Computed values

compound; symmetry; case; functional; remark; result
carbon; Fd-3m; under (110)[1-10] shear, all other stress components relaxed; DFT-PBEsol; -; "true shear stress at a shear strain of 21% 91.7 GPa; true shear stress at a shear strain of 24.5% 103.6 GPa; true shear stress at a shear strain of 28% 113.0 GPa; true shear stress at a shear strain of 31.5% 120.4 GPa; true shear stress at a shear strain of 35% 126.3 GPa; true shear stress at a shear strain of 38.5% 130.2 GPa"
H:Si0.5Ge0.5(100)-2×1 (two H per dimer, one on each atom); -; reaction Si-H* + HfCl4 → Si-HfCl3* + HCl (ligand exchange on a hydrogen-ended surface), A = 1.22 nm² per surface cell; transition-state theory on ωB97M-V//r2SCAN+rVV10; "not checked against measurements; one random arrangement of the alloy; the products lie above the transition state"; "log10[k(300 °C)/s⁻¹], starting from the adsorbed state -2.3; log10[k(400 °C)/s⁻¹], starting from the adsorbed state 0.0"
gas-phase reaction B(nBu)Cl2 → BHCl2 + C4H8; -; C4H8: 1-butene; transition-state theory on ωB97M-V//PBE0-D3(BJ); not checked against measurements; "log10[k∞(200 °C)/s⁻¹] -4.3; log10[k∞(300 °C)/s⁻¹] -1.3; log10[k∞(400 °C)/s⁻¹] 0.8"
reaction Ni(iPr-amd)2* → Ni(CH3CH(CH2)NC(CH3)NCH(CH3)CH3)(iPr-amd)* + H* on Al/Ni-terminated NiAl(110); -; iPr-amd: N,N'-diisopropylacetamidinate; r2SCAN+rVV10//rev-vdW-DF2; this method puts whole depositions too far uphill; ΔE of reaction with adsorbates at infinite separation -0.94 eV
gaseous SeH(SiH3); -; name: hydrido(silyl)selenium; ωB97M-V//ωB97X-D3(BJ); "not checked against measurements; the ion is at best metastable"; "EA_ad -0.29 eV; negative-ion vertical detachment energy 1.31 eV"
Al(CH2CHCH2)(C2H5)2 on the Al/Ir-terminated (110) surface of IrAl; -; -; r2SCAN+rVV10//rev-vdW-DF2; the same calculation in rev-vdW-DF2 missed its lab check; "energy of adsorption (negative = exothermic) -3.39 eV; formation energy with Al(s), CH4(g) and H2(g) as reference states 3.40 eV"
the reaction Ta(NH)Cl3* → TaNCl3* + H* on N-terminated ε-TaN(10-11); -; -; r2SCAN+rVV10//rev-vdW-DF2; the same calculation in rev-vdW-DF2 missed its lab check; E_a from the adsorbed reactant 0.81 eV
W/W via interface, bcc (110) on both sides, with 7 B atoms/nm² at the interface; -; bottom layer named first, in-plane close-packed directions parallel; RPBE; "the same calculation in r2SCAN missed its lab check; an idealized interface; the parted faces rebuild"; work of separation at the weakest cut 5.42 J/m^2